Simulation summary

Hole-type charge carriers in AlInO3 [P63/mmc] was studied in HSE06+SOC, where its 900 K Seebeck coefficient when doped to 1e+18 carriers per cubic centimeter equals 865 μV/K, its 900 K Seebeck coefficient when doped to 1e+19 carriers per cubic centimeter equals 666 μV/K, its 900 K Seebeck coefficient when doped to 1e+20 carriers per cubic centimeter equals 468 μV/K and its 900 K Seebeck coefficient when doped to 1e+21 carriers per cubic centimeter equals 273 μV/K.
Hole-type charge carriers in BiSr2 [I4/mmm] was studied in r2SCAN+SOC (remark: The undoped crystal's own electrons and holes change the coefficient by 10 μV/K or more up to 10²⁰ per cm³ at 300 K, up to 10²¹ at 600 K and up to 10²¹ at 900 K, and the second set's often at heavier doping and lower temperature too. Those values, of which some even have their sign reversed, hang on the overlap, and on giving electrons and holes the same relaxation time. r2SCAN can close a real gap. HSE06 gives these bands no gap), where its 900 K Seebeck coefficient when doped to 1e+18 carriers per cubic centimeter equals -12 μV/K, its 900 K Seebeck coefficient when doped to 1e+19 carriers per cubic centimeter equals -12 μV/K, its 900 K Seebeck coefficient when doped to 1e+20 carriers per cubic centimeter equals -7 μV/K and its 900 K Seebeck coefficient when doped to 1e+21 carriers per cubic centimeter equals 18 μV/K.
Within HSE06+SOC, conduction-band electrons in PdCs2I2Cl4 [I4/mmm] is found to have a 900 K Seebeck coefficient when doped to 1e+18 carriers per cubic centimeter of -646 μV/K, a 900 K Seebeck coefficient when doped to 1e+19 carriers per cubic centimeter of -449 μV/K, a 900 K Seebeck coefficient when doped to 1e+20 carriers per cubic centimeter of -256 μV/K and a 900 K Seebeck coefficient when doped to 1e+21 carriers per cubic centimeter of -76 μV/K.
Conduction-band electrons in ZrSe2 [R-3m] was studied in r2SCAN+SOC (remark: The undoped crystal's own electrons and holes change the coefficient by 10 μV/K or more up to 10¹⁹ per cm³ at 600 K and up to 10¹⁹ at 900 K, and the second set's often at heavier doping and lower temperature too. Those values hang on the gap, and on giving electrons and holes the same relaxation time. r2SCAN usually makes a gap too narrow. HSE06 gives these bands a gap of 0.71 eV), where its 900 K Seebeck coefficient when doped to 1e+18 carriers per cubic centimeter equals -58 μV/K, its 900 K Seebeck coefficient when doped to 1e+19 carriers per cubic centimeter equals -198 μV/K, its 900 K Seebeck coefficient when doped to 1e+20 carriers per cubic centimeter equals -283 μV/K and its 900 K Seebeck coefficient when doped to 1e+21 carriers per cubic centimeter equals -126 μV/K.
Hole-type charge carriers in MoWSe4 [Cmm2] was studied in r2SCAN+SOC (remark: The undoped crystal's own electrons and holes change the coefficient by 10 μV/K or more up to 10¹⁸ per cm³ at 900 K, and the second set's often at heavier doping and lower temperature too. Those values hang on the gap, and on giving electrons and holes the same relaxation time. r2SCAN usually makes a gap too narrow. HSE06 gives these bands a gap of 1.43 eV), where its 900 K Seebeck coefficient when doped to 1e+18 carriers per cubic centimeter equals 577 μV/K, its 900 K Seebeck coefficient when doped to 1e+19 carriers per cubic centimeter equals 472 μV/K, its 900 K Seebeck coefficient when doped to 1e+20 carriers per cubic centimeter equals 282 μV/K and its 900 K Seebeck coefficient when doped to 1e+21 carriers per cubic centimeter equals 120 μV/K.
Electrons in CaCd2As2 [P-3m1] was studied in HSE06+SOC, where its 900 K Seebeck coefficient when doped to 1e+18 carriers per cubic centimeter equals -380 μV/K, its 900 K Seebeck coefficient when doped to 1e+19 carriers per cubic centimeter equals -212 μV/K and its 900 K Seebeck coefficient when doped to 1e+20 carriers per cubic centimeter equals -120 μV/K.
Hole-type charge carriers in Zn2InO6P [C2/c] was studied in HSE06+SOC, where its 900 K Seebeck coefficient when doped to 1e+18 carriers per cubic centimeter equals 830 μV/K, its 900 K Seebeck coefficient when doped to 1e+19 carriers per cubic centimeter equals 631 μV/K, its 900 K Seebeck coefficient when doped to 1e+20 carriers per cubic centimeter equals 433 μV/K and its 900 K Seebeck coefficient when doped to 1e+21 carriers per cubic centimeter equals 237 μV/K.
Hole-type charge carriers in MgTe [R3m] was studied in HSE06+SOC, where its 900 K Seebeck coefficient when doped to 1e+18 carriers per cubic centimeter equals 685 μV/K, its 900 K Seebeck coefficient when doped to 1e+19 carriers per cubic centimeter equals 487 μV/K, its 900 K Seebeck coefficient when doped to 1e+20 carriers per cubic centimeter equals 291 μV/K and its 900 K Seebeck coefficient when doped to 1e+21 carriers per cubic centimeter equals 117 μV/K.
Conduction-band electrons in Sb2Se3 [R-3c] was studied in r2SCAN+SOC (remark: The undoped crystal's own electrons and holes change the coefficient by 10 μV/K or more up to 10¹⁹ per cm³ at 300 K, up to 10²⁰ at 600 K and up to 10²⁰ at 900 K, and the second set's often at heavier doping and lower temperature too. Those values hang on the gap, and on giving electrons and holes the same relaxation time. r2SCAN usually makes a gap too narrow. HSE06 gives these bands a gap of 0.30 eV), where its 900 K Seebeck coefficient when doped to 1e+18 carriers per cubic centimeter equals -38 μV/K, its 900 K Seebeck coefficient when doped to 1e+19 carriers per cubic centimeter equals -63 μV/K, its 900 K Seebeck coefficient when doped to 1e+20 carriers per cubic centimeter equals -195 μV/K and its 900 K Seebeck coefficient when doped to 1e+21 carriers per cubic centimeter equals -110 μV/K.
Electrons in CaZrO3 [R3c] was studied in r2SCAN+SOC, where its 900 K Seebeck coefficient when doped to 1e+18 carriers per cubic centimeter equals -814 μV/K, its 900 K Seebeck coefficient when doped to 1e+19 carriers per cubic centimeter equals -616 μV/K, its 900 K Seebeck coefficient when doped to 1e+20 carriers per cubic centimeter equals -418 μV/K and its 900 K Seebeck coefficient when doped to 1e+21 carriers per cubic centimeter equals -228 μV/K.
Within r2SCAN+SOC, hole-type charge carriers in C6H12MgO14P2 [P-1] (remark: The holes are so heavy that they may hop rather than move in bands, which the calculation assumes) is found to have a 900 K Seebeck coefficient when doped to 1e+18 carriers per cubic centimeter of 794 μV/K, a 900 K Seebeck coefficient when doped to 1e+19 carriers per cubic centimeter of 595 μV/K, a 900 K Seebeck coefficient when doped to 1e+20 carriers per cubic centimeter of 397 μV/K and a 900 K Seebeck coefficient when doped to 1e+21 carriers per cubic centimeter of 194 μV/K.
Within r2SCAN+SOC, electrons in Mg2ZnTeO6 [R3] is found to have a 900 K Seebeck coefficient when doped to 1e+18 carriers per cubic centimeter of -515 μV/K, a 900 K Seebeck coefficient when doped to 1e+19 carriers per cubic centimeter of -319 μV/K and a 900 K Seebeck coefficient when doped to 1e+20 carriers per cubic centimeter of -142 μV/K.